Compound & Space group & Case & Theory & Remark & Result \\
\hline
fluorinated monoclinic HfO2(-111) surface (18.3 F/nm²) & - & surface Hf atom (bonded to 4 F and 4 O; 2.2 Å below the adsorbate-free surface's top heavy atom) beside intact adsorbed MeSH, adsorbed at a surface density of 0.76 × 10¹⁴ per cm² & r2SCAN+rVV10 & the surface is metastable, as it has a lower form; a bond of the surface opens & shortest bond length Hf-F 1.90 Å; longest bond length Hf-F 2.23 Å; shortest bond length Hf-O 2.10 Å; longest bond length Hf-O 2.39 Å \\
amorphous InGaZnO_x (In/Ga/Zn molar ratio 1/3/6) & - & Ga atom (neighbours O at 1.80, 1.82, 1.85 and 1.90 Å; nearest metal Zn at 3.13 Å; 6.89 Å from the defect) at an O vacancy holding one H (charge 0; as H on metal; the missing O was bonded to 4 Zn; nearest metals Zn at 1.8 Å, Zn at 2.2 Å, Zn at 2.8 Å, Zn at 2.9 Å and In at 3.4 Å) & LAK on r2SCAN geometries & a learned potential made the glass; it may ionize in a larger cell; this form is never the stable one in HSE06 & net s spin on the atom (in its PAW sphere) 0.006 electrons; net p spin on the atom (in its PAW sphere) 0.007 electrons; net d spin on the atom (in its PAW sphere) 0.001 electrons \\
aluminium arsenide & F-43m & primary Al recoil, E_PKA = 11.9 eV, one run, T = 0 K, 144 atoms, CN = 4 (As), initial velocity ≈3° off [110] and 38° off the PKA→bonded neighbor vector, impact parameter b = 0.2 Å to Al 4.0 Å ahead & r2SCAN molecular dynamics & - & distance of the struck atom from its site (at 3.67 fs) 0.34 Å; distance of the struck atom from its site (at 4.92 fs) 0.45 Å; distance of the struck atom from its site (at 7.51 fs) 0.67 Å; distance of the struck atom from its site (at 11.77 fs) 1.00 Å; distance of the struck atom from its site (at 16.6 fs) 1.31 Å; distance of the struck atom from its site (at 24.85 fs) 1.79 Å \\
α-cristobalite SiO2(101) surface with 4.9 single silanol groups per nm² & - & band of the Si-O stretch of O bonded to In and Si (one mode per cell) at the reacting site after the step O-SiMe3* + InMe3 → O-InMe2* + SiMe4 (earlier: SiMe3(NMe2) binds at O-H and loses NMe2 as HNMe2), simulation cell of 1.6 nm² & DFT (PBEsol) & not checked against measurements; another conformer than in r2SCAN+rVV10; the product may have lower forms & infrared intensity (per cell, field normal to the surface) 160 km/mol \\
amorphous Ga-Zn mixed oxide with a molar Ga-to-Zn ratio of 1:1 & - & O atom (bonded to 2 Ga and 1 Zn; 3.72 Å from the defect) at an O vacancy (charge +2; the missing O was bonded to 1 Ga and 2 Zn; nearest metals Zn at 2.5 Å, Zn at 2.5 Å, Ga at 2.8 Å, Ga at 3.1 Å and Ga at 3.4 Å) & r2SCAN meta-GGA & such values missed their lab check; a learned potential made the glass; includes a lasting rearrangement of the glass & quadrupole coupling C_Q of ¹⁷O 5.49 MHz; field-gradient asymmetry η 0.45 \\
wurtzite-type AlN with zinc substituted on 25% and molybdenum on 8.33% of the cation sites & - & σ = 0, single SQS configuration, Al32Zn12Mo4N48 & HSE06 on r2SCAN+rVV10 geometries & this method missed its lab check; an electronic state is unsure; a structure has almost no gap, so the k-mesh may be too coarse & computed band gap (counting any defect levels) 0.63 eV \\
amorphous In-Ga-Zn oxide (In:Ga:Zn = 2:3:1) & - & O atom (bonded to 2 Ga and 1 Zn at 1.81 to 1.98 Å), defect-free, quenched sample 6 & HSE06 on r2SCAN geometries & such values missed their lab check; a learned potential made the glass & quadrupole coupling C_Q of ¹⁷O 4.68 MHz \\
Mo3Si & Pm-3n & Os migration by the vacancy mechanism, on Mo's site, paired with a vacancy of Mo & optB86b-vdW on r2SCAN geometries & the same calculation in r2SCAN missed its lab check; an upper bound & activation energy of diffusion at a fixed vacancy concentration 2.39 eV \\
wurtzite Al0.75Sc0.25N with zirconium substituted on 6.25% of cation sites and a compensating cation-vacancy concentration of 2.08% of cation sites & - & (0001)-oriented film at -3% epitaxial strain, biaxial, one Al32Sc12Zr3N48 special quasirandom structure, uniform switching through the hexagonal layered (h-BN-type) phase & r2SCAN meta-GGA & not checked against measurements & switching barrier 395.7 meV per formula unit; energy of the reversed state relative to the start, with the dopants left in place 8.9 meV per formula unit; spontaneous polarization (half the charge switched along c) 121.2 μC/cm² \\
amorphous Ga-Zn oxide (Ga:Zn = 5:1) & - & O atom (bonded to 2 Ga and 1 Zn; 3.11 Å from the defect) at interstitial H (charge +1; as a hydroxyl; nearest metals Ga at 2.3 Å, Ga at 2.4 Å, Ga at 2.7 Å, Ga at 2.9 Å and Ga at 3.1 Å) & LAK on r2SCAN geometries & such values missed their lab check; a learned potential made the glass & quadrupole coupling C_Q of ¹⁷O 5.49 MHz \\
surface obtained from bare a-Al2O3 by exchanging 5.4 O per nm² for 2 Br apiece & - & reaction O(surface) + 2 HBr(g) → 2 Br(surface) + H2O(g), cell area 1.11 nm² & HSE06//r2SCAN+rVV10 & not checked against measurements; a rebuilt layer, which a real surface needn't reach; one patch of a glass that a learned potential made; the slab may be too thin & mean reaction energy (from zero up to this coverage) -0.55 eV; mean reaction energy (from 2.7 per nm² up to this coverage) 0.09 eV \\
zinc-blende GaAs & F-43m & B on Ga's site next to Ga on As's site, charge -1, spin 1/2, about Cs symmetry, nucleus: As with 4 Ga at 2.46 Å, 8.01 Å from the atom with the most spin, mean of 2 alike & DD-PBE0 on HSE06 geometries & the isotropic part lacks core polarization & isotropic ⁷⁵As hyperfine coupling a 12.1 MHz; axial ⁷⁵As hyperfine coupling b (A∥ = a + 2b) 8.75 MHz \\
cubic yttrium sesquioxide & - & defect pair of an O-site vacancy and substitutional Al on the Y site, charge +1, C1 symmetry, local vibrational mode: the only one, mainly a stretch of O-Al & PBEsol at r2SCAN's lattice & its lab check passed, but had no case like this; may lie within the host's longitudinal optical band & harmonic wavenumber 616 cm-1 \\
a single Co adatom on one layer of pseudomorphic Pd on Ru(0001) & - & - & transition-state theory on RPBE with r2SCAN+rVV10's prefactor & not checked against measurements; the added element's arrangement is assumed; only a scale, as the barrier is under 3 kT & rate per path of hopping in the easiest direction (25 °C) 1.4e+11 s⁻¹; rate per path of hopping in the easiest direction (100 °C) 2.5e+11 s⁻¹; rate per path of hopping in the easiest direction (250 °C) 4.5e+11 s⁻¹ \\
TiTaN2 & I41/amd & Fe diffusion by exchange with a vacancy, ordered-alloy cell, substitutional defect at N as a complex with a N monovacancy & RPBE on r2SCAN geometries & not checked against measurements & solute-vacancy binding energy (positive if they attract) 0.27 eV \\
CuInP2S6-type AgInP2Se6 monolayer & - & P down, relaxed from a polar starting geometry & PBEsol with spin-orbit coupling & not checked against measurements; it has no polar well & valence band maximum relative to the vacuum above (at K) -5.251 eV; conduction band minimum relative to the vacuum above (at Γ) -4.373 eV \\
β-Si3N4(0001) covered with NH2 (6.0 nm⁻²) and NH (6.0 nm⁻²) & - & band of the C-C stretch of CH bonded to two C (mixed with the Si-C stretch of C bonded to two C and Si; bend of CH bonded to two C; the 3rd highest in wavenumber of 3 such; one mode per cell) at the reacting site after the step N-H* + SiPh(OMe)3 → N-SiPh(OMe)2* + MeOH, simulation cell of 1.5 nm² & DFT (PBEsol) & the product may have lower forms & mean length of the stretching bonds 1.401 Å \\
a-La2Si2O7 & - & reaction La-O + NH3 → La-NH2 + H-O of one molecule with one La-O bond, one typical reaction site, bond length 2.43 Å, first shell of the attacked La: 8 O, of the leaving O: 1 Si and 2 La at 108° and 157° to the bond & r2SCAN+rVV10 & barely checked against measurements; a learned potential made the glass; other bonds change too; probably about 0.2 eV too low, to judge by coupled cluster on molecules; the search is unsure in glasses with a metal; a higher saddle may lie on the way & activation barrier (from the molecule's lowest state beside the bond) 0.43 eV \\
reaction Mo(HN(CH3)2)(N(CH3)2)2(NH2)* → Mo(N(CH3)2)2(NH2)* + HN(CH3)2* on Mo/N-terminated β-Mo2N(001) & - & - & rev-vdW-DF2 & this method missed its lab check; the program warned about an electronic state; only an estimate, as no saddle converged & activation barrier from the adsorbed reactant 0.83 eV \\
β-gallium sesquioxide & C2/m & defect pair of the Li interstitial and substitutional Be on the Ga site, charge 0, on the Ga site with 4 O at 1.84 to 1.87 Å, atom: Be with 3 O at 1.55 to 1.59 Å and 1 Li at 2.27 Å, part of the defect & r2SCAN ΔSCF & such values missed their lab check, which had only other elements; functionals differ on Be's initial-state shifts & initial-state part of the Be 1s shift (relative to Be on Ga's site at charge -1) 0.33 eV; final-state (screening) part of the Be 1s shift (relative to Be on Ga's site at charge -1) 0.16 eV \\
a free-standing (101) film of 8 cation layers cut from polar orthorhombic (Pca21) ZrO2 & - & polar axis c, with 1 HF taken up on each face per 37 Å² cell & r2SCAN+rVV10 & not checked against measurements; it may have no barrier to the lower form; sensitive to the arrangement of H; only metastable; the k-mesh can miss a band edge & ionisation energy (polarization's positive face) 5.79 eV; ionisation energy (polarization's negative face) 7.74 eV; electron affinity (polarization's positive face) 2.67 eV; electron affinity (polarization's negative face) 4.62 eV; computed band gap (counting any surface states) 3.12 eV \\
BPSG dielectric containing three boron and two phosphorus atoms per 14 silicon atoms (represented by Si28B6P4O75) & - & reaction P=O + HCl → P(Cl)-OH of one molecule with one P=O bond, for a typical P=O bond of 1.45 Å, d(P–O) = 1.45, 1.57, 1.57, 1.58 Å at the attacked P, doubly bonded O coordinated to 1 P & r2SCAN+rVV10 & barely checked against measurements; the glass is a bond-switching model; probably about 0.2 eV too low, to judge by coupled cluster on molecules & transition-state energy (relative to the free gas and the empty glass) 0.90 eV; activation barrier (from the molecule's lowest state beside the bond) 1.49 eV \\
wolfram & Im-3m & unsupported (110) film with a thickness of 1.12 nm, made, slab of 5 atomic layers, ordered Cl adlayer (7 atoms/nm²) on the top surface, 300 K, transport along [001] & r2SCAN meta-GGA & not checked against measurements; the adsorbed atoms are so close that they probably repel and overlap & ballistic conductance per width (Fermi level shifted by -0.2 eV) 12.1 G₀/nm; ballistic conductance per width (Fermi level shifted by -0.1 eV) 12.0 G₀/nm; ballistic conductance per width (Fermi level shifted by +0.1 eV) 11.9 G₀/nm; ballistic conductance per width (Fermi level shifted by +0.2 eV) 12.9 G₀/nm \\
pristine molybdenum (110) substrate & - & C atom (bonded to H and 2 C, and to Mo of the surface; C-C 1.43 to 1.45 Å, C-surface Mo 2.20 Å; one of 2 alike) of intact adsorbed SiPh(OMe)3, adsorbed at a surface density of 0.65 × 10¹⁴ per cm² & RPBE ΔSCF on r2SCAN+rVV10 geometries & its lab check passed, but had no case like this & core-level C 1s binding energy (from the Fermi level, calibrated to one measured line) 283.99 eV \\
Mo replacing Al at the coincidence-site interface joining the (110) face of NiAl to the N-terminated (000-1) face of wurtzite AlN & - & on the highest-compression Al site, 1 solute per 0.93 nm², 8:11 surface-cell ratio, 12.4° in-plane rotation, AlN under 3.7% and -2.7% strain & r2SCAN meta-GGA & not checked against measurements; an idealized interface, with no sites tried inside the AlN & segregation energy from a substitutional site in bulk NiAl (negative if bound) -0.19 eV \\
amorphous InGaZnO_x (In/Ga/Zn molar ratio 5/1/3) & - & O atom (bonded to 2 In and 2 Zn; 2.98 Å from the defect) at an O vacancy holding one H (charge -1; as H on metal; the missing O was bonded to 3 In and 1 Zn; nearest metals In at 2.0 Å, In at 2.0 Å, Zn at 2.3 Å, In at 2.5 Å and In at 3.7 Å) & HSE06 on r2SCAN geometries & such values missed their lab check; a learned potential made the glass; it may ionize in a larger cell; metals trap two of the electrons, and in HSE06 such forms are almost never as stable as charge +1 & quadrupole coupling C_Q of ¹⁷O 2.15 MHz \\
amorphous In-Ga oxide (In:Ga = 1:1) & - & O atom (bonded to 2 In and 1 Ga at 1.83 to 2.17 Å), defect-free, quenched sample 6 & HSE06 on r2SCAN geometries & such values missed their lab check; a learned potential made the glass & quadrupole coupling C_Q of ¹⁷O 5.37 MHz \\
amorphous Ga-Zn mixed oxide with a molar Ga-to-Zn ratio of 2:1 & - & O atom (bonded to 2 Ga and 2 Zn; 3.98 Å from the defect) at an O vacancy (charge +2; the missing O was bonded to 2 Ga and 1 Zn; nearest metals Ga at 2.1 Å, Zn at 2.1 Å, Ga at 2.5 Å, Zn at 2.8 Å and Ga at 3.1 Å) & r2SCAN meta-GGA & such values missed their lab check; a learned potential made the glass; includes a lasting rearrangement of the glass & quadrupole coupling C_Q of ¹⁷O 2.19 MHz; field-gradient asymmetry η 0.81 \\
amorphous In-Ga mixed oxide with a molar In-to-Ga ratio of 1:2 & - & Ga atom (bonded to 4 O; to 5 O without the defect; 2.29 Å from the defect) at an O vacancy (charge 0; the missing O was bonded to 1 In and 3 Ga; nearest metals Ga at 1.6 Å, Ga at 1.7 Å, Ga at 2.3 Å, In at 2.7 Å and Ga at 3.2 Å) & r2SCAN meta-GGA & such values missed their lab check; a learned potential made the glass & quadrupole coupling C_Q of ⁷¹Ga 31.1 MHz; field-gradient asymmetry η 0.59 \\
a-Al3O3N & - & reaction Al-O + H2 → Al-H + H-O of one molecule with one Al-O bond, at one 1.78 Å bond picked for a low product, with the attacked Al bonded to 4 O and 1 N, and the leaving O to 3 Al at angles of 131° and 134° to the bond & PBE0-D3(BJ) on r2SCAN+rVV10 geometries & not checked against measurements; a learned potential made the glass; the search is unsure in glasses with a metal & energy of the molecule beside the bond before it reacts (relative to the free gas and the empty glass) 0.60 eV \\
the reaction Si2H6* → SiH3SiH2* + H* on Si/Ti-terminated Ti5Si3(0001) & - & - & harmonic transition-state theory on optB88-vdW//rev-vdW-DF2 & the same calculation in rev-vdW-DF2 missed its lab check on barriers; the program warned about an electronic state; the barrier may be too low, as DFT didn't follow the whole path; it probably has a faster way to split & log10 of the forward rate constant in s⁻¹ (200 °C) 10.2; log10 of the forward rate constant in s⁻¹ (300 °C) 10.7; log10 of the forward rate constant in s⁻¹ (400 °C) 11.0; log10 of the backward rate constant in s⁻¹ (300 °C, per site at unit coverages) -0.3; log10 of the reaction probability per collision from the gas (300 °C) 0.0 \\
cubic boron nitride & - & Al interstitial, q = +1, without phonon-carrier scattering & r2SCAN + T-matrix and Boltzmann transport & this method missed its lab check on dopants that give free carriers; the defect's scattering is probably a little low & threshold defect concentration (lowering the lattice thermal conductivity at 300 K by 10%) 1.7e+18 cm⁻³; threshold defect concentration (lowering the lattice thermal conductivity at 300 K by 50%) 2.5e+19 cm⁻³ \\